zinc-blende CdTe (+0.8% uniaxial strain along [110]) was studied in DFT-LDA, where its energy relative to the unstrained cell equals 0.263 meV/atom and its uniaxial stress, positive in tension equals 0.334 GPa. chalcopyrite ZnSiP2 in I-42d (+2% biaxial strain in the (100) plane) was studied in r2SCAN meta-GGA, where its energy relative to the unstrained cell equals 7.068 meV/atom and its mean in-plane stress, positive in tension equals 3.040 GPa. Within DFT (PBEsol), AlAs4BIn2 in No. 38 (+0.75% biaxial strain in the (001) plane) is found to have an energy relative to the unstrained cell of 0.779 meV/atom and a mean in-plane stress, positive in tension of 0.725 GPa. Within optB88-vdW, InSe in No. 12 (-1.5% biaxial strain in the (100) plane) (remark: doubtful: it relaxed to a cell whose proportions differ from the given one's by over 8%) is found to have an energy relative to the unstrained cell of 2.195 meV/atom and a mean in-plane stress, positive in tension of -0.816 GPa.